Simulation summary

optB88-vdW//rev-vdW-DF2 predicts that the reaction SiHCH3* → SiCH3* + H* on Si-terminated ZrSi2(021) (axes c < a < b) (remark: the same calculation in rev-vdW-DF2 missed its lab check) has an activation barrier from the adsorbed reactant of 0.31 eV.